Computed values

Q: What does full matrix elements in PBEsol, on HSE06's bands give for Cd4BeTe5 (space group I-4)?
A: The μ_h from full matrix elements is 97 cm²/(V s).